{"formula": "monoclinic ZrO2", "sg": "P21/c, monoclinic", "case": "pair made of a N dopant on an O site and a Hf dopant on a Zr site, charge +2, spin 1/2, on the O site with 3 Zr at a mean 2.09 Å, about C1 symmetry, nucleus: Zr with 7 O at 2.07 to 2.31 Å, 3.15 Å from the atom with the most spin", "xc": "PBEsol on HSE06 geometries", "remark": "the isotropic part lacks core polarization", "axial ⁹¹Zr hyperfine coupling b (A∥ = a + 2b) [MHz]": -2.28}